lone Cu adatom on a coherently strained 2 ML Cu overlayer on Mo(110) by r2SCAN+rVV10 (remark: the adatom is partly embedded, or the surface buckles under it; the added element's arrangement is assumed) → shortest distance to an Cu atom at the most stable adsorption site 2.34 angstrom, adsorption height at the most stable site, measured from the clean surface's topmost atom -0.08 angstrom, Bader charge at the most stable site -0.06 e, size of the adatom's Hirshfeld spin moment at its lowest-energy binding site 0.00 μ_B
isolated Co adatom on Cu(100) whose top layer contains Pb at a fraction of 1/4 by r2SCAN+rVV10 (remark: the added element's arrangement is assumed) → minimum adatom–Cu distance at the TS of the lowest-barrier hop 2.27 angstrom, h_TS of the easiest hop (zero at the clean surface's outermost atom) 1.19 angstrom, q_Bader(TS), lowest-barrier hop 0.15 e, absolute value of the Hirshfeld-projected spin moment on the adatom, easiest-hop TS 2.11 μ_B